compound  symmetry  case  method  remark  result
SiO2/Si(001) stack  -  O atom (bonded to 2 Si at 1.63 Å with an angle of 128°; 1.5 Å from the defect's centre; 1.8 Å into the amorphous SiO2 from the interface) at a regular Si-Si bond with added 2 F (charge 0; 1.1 Å into the amorphous SiO2 from the interface) in a stack  HSE06 hybrid DFT  one small model of the interface; atoms move off their sites  IAO partial charge on O in the ground state -0.92 e
polar orthorhombic (Pca21) Hf0.5Zr0.5O2 with Ca on 3.12% of the cation sites and W on 3.12% of the cation sites  -  stress-free, one quasi-random Hf15Zr15CaWO64 cell, uniform polarization reversal with the polar and spacer layers swapping roles  r2SCAN+rVV10  this method missed its lab check; real films switch at far lower fields  intrinsic coercive field from the maximum slope of the switching path, forward 12.4 MV/cm; backward-switching intrinsic Ec, from the steepest gradient of the energy–polarization path 10.6 MV/cm
a single B adatom on Al(111)  -  -  r2SCAN+rVV10  -  shortest distance to an Al atom at the transition state of the lowest-barrier hop 2.06 Å; adatom height at the transition state of the easiest hop, relative to the clean surface's outermost atom 1.14 Å; magnitude of the adatom's Hirshfeld spin moment at the transition state of the lowest-barrier hop 0.00 μB
In-Zn-O in the amorphous phase (In:Zn at. ratio 1:2)  -  O atom (bonded to 2 In and 2 Zn; 2.60 Å from the defect) at an O vacancy with two H 4.1 and 4.2 Å away (charge 0; as two H on metals; the missing O was bonded to 4 In; the metals nearest to the vacant site are In at 2.3 Å, In at 2.6 Å, In at 2.6 Å, In at 2.8 Å and Zn at 3.0 Å)  HSE06 on r2SCAN geometries  such values missed their lab check; a learned potential made the glass; the sign means little, as η is near 1  nuclear quadrupole coupling constant C_Q of ¹⁷O -2.88 MHz
cubic nickel monoaluminide (NiAl)  Pm-3m  Ru randomly substituted for Ni, c = 6.1/100 per lattice site, or 12% relative to Ni sites only, static ions, directional average  LDA + Kubo-Greenwood on PBEsol geometries  -  ρ0 28.8 μΩ cm; residual resistivity per unit defect concentration 4.7 μΩ cm per % of sites
Si2Cl6(ads) → SiCl2SiCl3(ads) + Cl(ads) over Cp-precovered (1.9 per nm²) Ni/Si-terminated NiSi(111)  -  surface cell area 1.54 nm²  RPBE//rev-vdW-DF2  the clean surface's cell may differ in width  coverage-induced shift of the transition-state energy from its clean-surface value, both relative to the gas phase 0.24 eV
amorphous phase of In-Ga-Zn-O with 1:3:2 cation stoichiometry  -  Ga atom (bonded to 4 O; 3.33 Å from the defect) at an O vacancy holding one H (charge -1; as H on metal; the missing O was bonded to 2 Ga and 1 Zn; nearest metals Ga at 1.5 Å, Ga at 1.7 Å, Zn at 2.3 Å, Ga at 3.2 Å and Ga at 3.3 Å)  HSE06 on r2SCAN geometries  such values missed their lab check; a learned potential made the glass; metals trap two of the electrons, and in HSE06 such forms are almost never as stable as charge +1  ⁷¹Ga quadrupolar coupling constant C_Q -8.0 MHz
(0001)-oriented SiC (4H polytype) with one OH bonded to each uppermost silicon atom  -  band of the torsion of OH bonded to Si (mixed with the motion of the slab's own bonds; 2 modes per cell) at the reacting site before the step O-H* + MoO2Cl2 → O-MoO2Cl* + HCl, cell area 1.0 nm²  DFT (PBEsol)  an idealized termination; less sure, as it couples to atoms that were held  intensity-weighted mean harmonic frequency 631 cm-1
gallium phosphide (GaP)  -  niobium substituting for gallium (NbGa), minimum-energy configuration at every charge state  r2SCAN meta-GGA  not checked against measurements  E(+/0) - E_VBM 0.30 eV; pressure coefficient of the (+1/0) transition level relative to the valence band maximum -8 meV/GPa; ∂(E_CBM − ε(+1/0))/∂P -12 meV/GPa
aluminum nitride (AlN)  -  boron–hydrogen defect pair (B_Al–H_i), net spin moment: 0 μB for charge +1, 1 μB for charge 0  r2SCAN meta-GGA  one charge is never the lowest (negative U); such energies were too low in their lab check  classical (Franck-Condon) emission energy for radiative electron capture at charge +1 0.38 eV; vertical photoionisation energy for electron release from charge state 0 2.42 eV; vertical optical emission energy, defect to valence band, charge 0 before capture 2.48 eV; vertical optical transition energy for hole ionization at q = +1 4.52 eV
gas-phase reaction MoO2(acac)2 + C6H5OH → MoO2(OC6H5)(acac) + Hacac  -  second reactant: a molecular model of a phenolic hydroxyl; surface modeled: an oxidised carbon mask, or a resist; Hacac: acetylacetone (enol), acac: acetylacetonate  PBE0-D3(BJ) on a saddle from the learned potential OrbMol-v2  not checked against measurements; DFT didn't confirm this saddle  saddle-point electronic energy on the singlet PES relative to the reactant asymptote -10.3 kJ mol⁻¹
zinc-blende BP  -  copper incorporated on the boron sublattice, charge -2, no free-carrier scattering, 1e20 defects/cm³  HSE06 (partly with r2SCAN force constants) + T-matrix and Boltzmann transport  the same calculation in r2SCAN missed its lab check on dopants that give free carriers; from a small supercell, whose images affect the defect strongly  average phonon-defect scattering rate at 1.5 THz due to the mass difference only 0.11 ns⁻¹; average phonon-defect scattering rate at 2 THz due to the mass difference only 0.37 ns⁻¹; average phonon-defect scattering rate at 3 THz due to the mass difference only 2.5 ns⁻¹; average phonon-defect scattering rate at 4 THz due to the mass difference only 14 ns⁻¹; average phonon-defect scattering rate at 6 THz due to the mass difference only 220 ns⁻¹; average phonon-defect scattering rate at 8 THz due to the mass difference only 85 ns⁻¹
adsorbed SiHI2 on the Ni-terminated δ-phase Ni2Si(100) slab (lattice parameters b < a < c) with a preadsorbed Si coverage of 15.3 nm⁻²  -  surface cell area 1.05 nm²  RPBE//rev-vdW-DF2  the same calculation in rev-vdW-DF2 missed its lab check on clean surfaces; an adsorbed state may be short-lived  shift in adsorption energy vs. the clean surface (positive if weaker) 1.36 eV
Ir(EtCp)(CO)2 adsorbed on Ir(111) precovered with 5.6 NH per nm²  -  surface cell area 1.61 nm²  RPBE//rev-vdW-DF2  the same calculation in rev-vdW-DF2 missed its lab check on clean surfaces; the layer rearranges into a higher form than its reference, and a lower one may exist; an adsorbate's ring lies on the surface, and has nearly left its metal; the layer has a lower arrangement that the search missed; the search may have missed a lower arrangement of the layer  energy of adsorption (negative = exothermic) 0.09 eV; shift in adsorption energy vs. the clean surface (positive if weaker) 1.18 eV
interstitial O near the interface of SiO2 on 4H-SiC(11-20)  -  1.1 Å into the 4H-SiC from interface 2, bonded to 2 Si at charge 0, bonded to 2 Si at charge -2  r2SCAN meta-GGA  one site in one model; its rebonding leaves an atom further out short of a bond; the defect moves or rebonds away from this site; not converged with the cell's size; its depth differs with its charge; the same calculation in HSE06 missed its lab check  effective correlation energy U_eff at charge state -1 0.81 eV
otherwise H-covered Si(111)  -  band of the Si-Cl stretch of Cl bonded to Si (one mode per cell) at the reacting site after the step SiHCl3(g) → SiHCl2* + Cl* (at two neighbouring top atoms (bare Si and bare Si)), 1.2 nm² cell  DFT (PBEsol)  not checked against measurements; the product may have lower forms  IR intensity per cell with the field normal to the surface 5.6 km/mol